According to DFT-r2SCAN, tetragonal Fe2 Ga1 Ti1 (space group P4/mmm, tetragonal) (remark: doubtful: it relaxed to a cell whose proportions differ from the given one's by over 8%) has a c<sub>13</sub> of 62.05 GPa, a c<sub>33</sub> of 259.1 GPa, a c<sub>44</sub> of 78.79 GPa, a max. Γ phonon freq. (computed cell) of 319.9 cm^-1, a maximum local spin moment of 2.215 μ_B and a Poisson's ratio ν<sub>H</sub> in the Hill approximation of 0.241.